With a mean-field microkinetic model on optB88-vdW//rev-vdW-DF2 (worse than guessing on published processes), we obtain for thermal ALD of TiSi2 on silicon-terminated TiSi2(111) (C54 structure) with TiI4 as the precursor followed by SiH3N(CH3)2 as the co-reactant (doses: 10 Pa for 2 s then 100 Pa for 10 s, with 5 s purges) (remark: this model missed its lab check; some by-products' volatility is assumed; saturation is unsure, as dense layers rebuild the surface; no growth of TiSi2, with solid SiC favoured; that may be false, as this functional puts deposition too far uphill) a net Si growth per cycle at 100 °C of 0.00 atoms/nm², a net Ti growth per cycle at 100 °C of 0.00 atoms/nm², a net Si growth per cycle at 200 °C of 0.021 atoms/nm² and a net Ti growth per cycle at 200 °C of 0.011 atoms/nm².
Calculations on thermal ALD of WSi2 on Si-terminated tetragonal WSi2(112) from W((CH3)3CN)2(N(CH3)2)2, then SiH4 (doses: 10 Pa for 2 s then 100 Pa for 10 s, with 5 s purges) with a mean-field microkinetic model on r²SCAN+rVV10//rev-vdW-DF2 (worse than guessing on published processes) (remark: this model missed its lab check; growth from the precursor alone may be false; the model has no sink for the precursor's carbon, so any that stays limits growth; saturation is unsure, as dense layers rebuild the surface; no growth of WSi2, with solid Si3N4 favoured; that may be false, as this functional puts deposition too far uphill) yield a net Si growth per cycle at 100 °C of 0.00 atoms/nm², a net W growth per cycle at 100 °C of 0.00 atoms/nm², a net Si growth per cycle at 400 °C of 0.00 atoms/nm² and a net W growth per cycle at 400 °C of 0.00 atoms/nm².